Computed values

Task: estimate the r2SCAN+D3(BJ) result for TiWS4 (No. 187).
Answer: formation energy -1.2 eV/atom